Crystal & Symmetry & Case & Functional & Calculated band gap [eV] \\
\hline
Fe3Al2Si4 & Cmcm & - & r²SCAN & 0.00 \\
AgCuZnSiS₄ & I4̄, No. 82 & - & r²SCAN50 & 5.17 \\
BaCa₂NP & P4/mmm, No. 123 & P = 3 GPa & HSE06 & 0.46 \\
Cu5Zn4In & P4/mmm & -0.8% uniaxial strain along [110] & r²SCAN+SOC & 0.00 \\